DFT results

Crystal, Case, Method, Remark, Ground-state q_Bader(Ru) [e], "net Bader charge of the core-ionized ruthenium atom, core-hole charge included [e]"
bare Ru(0001), "surface Ru atom (bonded to 9 Ru, and to O of the adsorbate; level with the adsorbate-free surface's top heavy atom) beside reacted HCOOH (split into CHO2 (on Ru) and H (on Ru)), coverage 0.99 per nm²", r2SCAN on r2SCAN+rVV10 geometries, other products may be lower, 0.18, -0.12